DFT results

[HSE06 hybrid DFT] monoclinic hafnium oxide in P21/c, interstitial rhodium (Rh(i)), net spin 0 μB at charge +1 and 1 μB at charge 0 (remark: one charge is never the lowest (negative U)): mass-weighted displacement ΔQ between the charge states (+1/0) = 5.11 amu^½ Å, largest displacement of an atom between the charge states (+1/0) = 0.41 Å